ordered Sn0.4Ge0.6Se0.2Te0.8 in Cm, #8, neutral missing germanium atom (site 3 of 3), 30-site supercell | HSE06 | calculated widest gap near the Fermi level 0.558 eV | calculated gap between filled and empty levels 0.000 eV
HfZr2SnSe8 in P-3m1, #164, vanadium replacing hafnium, 1-in-4 replacement | DSH (remark: doubtful) | calculated widest gap near the Fermi level 0.701 eV | calculated gap between filled and empty levels 0.701 eV | net spin moment of the cell 1 μB
Mg2Ga2S2Se3, 2D slab | HSE06 | calculated widest gap near the Fermi level 1.835 eV | calculated gap between filled and empty levels 1.835 eV
LiSnBr3 in R3c, #161 | evGW0@r²SCAN | calculated widest gap near the Fermi level 4.834 eV | calculated gap between filled and empty levels 4.834 eV
GaAl6BN8 in P-4m2, #115, germanium replacing aluminum (site 2 of 2), 1-in-12 replacement | mBJ | calculated widest gap near the Fermi level 3.475 eV | calculated gap between filled and empty levels 0.000 eV
ZnS in P3m1, #156, beryllium replacing zinc (site 5 of 8), 1-in-24 replacement | ωB97X | calculated widest gap near the Fermi level 8.121 eV | calculated gap between filled and empty levels 8.121 eV [expt.: undoped ZnS (phase not stated): band gap 3.68 eV (300 K, direct)]
ScAl2CNO in R-3m, #166 | PBE0 | calculated widest gap near the Fermi level 1.721 eV | calculated gap between filled and empty levels 1.721 eV
Cs2CdI4 in P21/m, #11 | HSE06 | calculated widest gap near the Fermi level 3.974 eV | calculated gap between filled and empty levels 3.974 eV